DFT results

SbNbAs2Br2 (P-6m2) by LDA => electronic density of states near the Fermi level (within about 0.2 eV) 0.726 states/eV per atom
WSe2 (P4_2/mnm) by LDA => formation enthalpy -0.02 eV atom⁻¹ [expt.: WSe2 (P63/mmc): formation enthalpy = -185.5 kJ/mol (powder, 298.15 K, fluorine combustion calorimetry)]